Computed values

With DFT-r2SCAN, we obtain for a (010) slab of AlRh₅ [Cmmm] (11.4 Å thick film) a surface energy per unit area of 2.38 J/m2.
Calculations on the (100) surface of LuB2C [Pbam] (13.3 Å film) with DFT (LDA) (remark: doubtful: it includes the strain energy of another functional's geometry) yield a surface energy per unit area of 3.00 J/m2.
With DFT-HSE06, we obtain for the (010) surface of Nb8Ge [Fmmm] (9.7 Å film) (remark: doubtful: it includes the strain energy of another functional's geometry) a surface energy per unit area of 2.80 J/m2.
With DFT (LDA), we obtain for a (0001) slab of BiSn₃Au₃ [R3̄] (12.1 Å thick film) (remark: doubtful: it includes the strain energy of another functional's geometry) a surface energy per unit area of 0.55 J/m2.